First-principles data

Crystal; Space group; Method; Remark; Formation enthalpy [eV/atom]
hexagonal Zr₆CuAs₂; #189; DFT-LDA; doubtful: it includes the strain energy of another functional's geometry; -0.72